Simulation summary

formula, symmetry, case, functional, remark, result, experimental value
V6Ga2C, P4/mmm, -, PET-OMat-S (machine-learned potential), -, shear modulus (Hill average) 64.62 GPa; Young's modulus (Hill average) 172.7 GPa; elastic constant C11 266.5 GPa; elastic constant C12 122.1 GPa; elastic constant C13 139.3 GPa; elastic constant C33 246.0 GPa, -
CIN, R3m, -, r2SCAN+D3(BJ), -, shear modulus (Hill average) 6.49 GPa; Young's modulus (Hill average) 16.22 GPa; elastic constant C11 11.68 GPa; elastic constant C12 3.82 GPa; elastic constant C13 1.60 GPa, -
LuLaSb2, P4/mmm, -, PET-OMat-S (machine-learned potential), -, shear modulus (Hill average) 28.59 GPa; Young's modulus (Hill average) 73.03 GPa; elastic constant C11 92.25 GPa; elastic constant C12 55.59 GPa; elastic constant C13 16.17 GPa; elastic constant C33 131.3 GPa, -
NiCu2Co2, P-1, "P-1-type order, 61% pairs of dissimilar atoms", MACE-MPA-0 (machine-learned potential), -, shear modulus (Hill average) 80.04 GPa; Young's modulus (Hill average) 208.0 GPa; highest zone-centre vibration of the computed cell 257.3 cm⁻¹; energy relative to the C2/m order -11.03 meV/atom; Poisson's ratio (Hill average) 0.299; longitudinal speed of sound in a polycrystal 5.605 km/s, -
NiPtFe2N, P4/mmm, -, MACE-MPA-0 (machine-learned potential), -, shear modulus (Hill average) 76.86 GPa; Young's modulus (Hill average) 198.9 GPa; elastic constant C11 245.8 GPa; elastic constant C12 95.82 GPa; elastic constant C13 117.9 GPa; elastic constant C33 306.4 GPa, -
Ti4C2AsSe, P-6m2, -, PET-MAD-S 1.6 (machine-learned potential), -, shear modulus (Hill average) 121.5 GPa; Young's modulus (Hill average) 286.0 GPa; elastic constant C11 279.3 GPa; elastic constant C12 72.63 GPa; elastic constant C13 76.64 GPa; elastic constant C33 321.5 GPa, -
Zn3Ag4, I4/mmm, -, MACE-MPA-0 (machine-learned potential), doubtful: it relaxed to a cell whose proportions differ from the given one's by over 8%, shear modulus (Hill average) 19.91 GPa; Young's modulus (Hill average) 54.97 GPa; elastic constant C11 110.4 GPa; elastic constant C12 50.88 GPa; elastic constant C13 73.51 GPa; elastic constant C33 78.15 GPa, -
BiHgBaNa, F-43m, -, PET-OMAD-S (machine-learned potential), -, shear modulus (Hill average) 11.74 GPa; Young's modulus (Hill average) 30.63 GPa; elastic constant C11 45.35 GPa; elastic constant C12 16.48 GPa; elastic constant C44 10.22 GPa; Poisson's ratio (Hill average) 0.304, -
Ni6TiGe6, P6/mmm, -, MACE-MPA-0 (machine-learned potential), -, shear modulus (Hill average) 74.86 GPa; Young's modulus (Hill average) 194.2 GPa; elastic constant C11 241.3 GPa; elastic constant C12 105.9 GPa; elastic constant C13 100.7 GPa; elastic constant C33 353.6 GPa, -
NbNa2CsO4, I-42m, -, PET-MAD-S 1.6 (machine-learned potential), -, shear modulus (Hill average) 17.62 GPa; Young's modulus (Hill average) 46.50 GPa; elastic constant C11 82.61 GPa; elastic constant C12 33.81 GPa; elastic constant C13 25.55 GPa; elastic constant C33 59.24 GPa, -
rock-salt potassium chloride, Fm-3m, -, SevenNet-0 (machine-learned potential), -, shear modulus (Hill average) 6.65 GPa; Young's modulus (Hill average) 17.08 GPa; elastic constant C11 32.36 GPa; elastic constant C12 3.67 GPa; elastic constant C44 3.74 GPa; Poisson's ratio (Hill average) 0.285, "shear modulus 9.47 GPa (300 K, isotropic average from single-crystal constants), Young's modulus 24 GPa (298 K, forged single crystal), C11 40.3 GPa (300 K), C12 6.9 GPa (cubic, single crystal, 298 K, adiabatic), C44 6.25 GPa (single crystal, 293 K, ultrasonic), Poisson's ratio 0.29 (rocksalt)"
Sc3Sb2Te, P-3m1, in the unit cell of Y3Sb2Te, MACE-MPA-0 (machine-learned potential), -, shear modulus (Hill average) 21.26 GPa; Young's modulus (Hill average) 51.55 GPa; elastic constant C11 61.04 GPa; elastic constant C12 15.66 GPa; elastic constant C13 13.94 GPa; elastic constant C33 59.50 GPa, -
AlWTiHf2N5, Imm2, -, MACE-MPA-0 (machine-learned potential), -, shear modulus (Hill average) 99.75 GPa; Young's modulus (Hill average) 264.9 GPa; Poisson's ratio (Hill average) 0.328; longitudinal speed of sound in a polycrystal 5.995 km/s; transverse speed of sound in a polycrystal 3.034 km/s; elastic Debye temperature 462.3 K, -
Cu3CoFe4B4, Amm2, -, PET-OMat-S (machine-learned potential), -, shear modulus (Hill average) 94.32 GPa; Young's modulus (Hill average) 244.2 GPa; Poisson's ratio (Hill average) 0.294; longitudinal speed of sound in a polycrystal 6.445 km/s; transverse speed of sound in a polycrystal 3.478 km/s; elastic Debye temperature 552.4 K, -
Co3RuW2, R-3m, -, PET-OMat-S (machine-learned potential), -, shear modulus (Hill average) 115.3 GPa; Young's modulus (Hill average) 300.4 GPa; elastic constant C11 410.3 GPa; elastic constant C12 171.1 GPa; elastic constant C13 182.1 GPa; elastic constant C33 397.0 GPa, -
CoFe5Mn2, P4mm, -, MEAM (force field), -, shear modulus (Hill average) 72.17 GPa; Young's modulus (Hill average) 189.5 GPa; elastic constant C11 214.2 GPa; elastic constant C12 148.3 GPa; elastic constant C13 139.1 GPa; elastic constant C33 236.6 GPa, -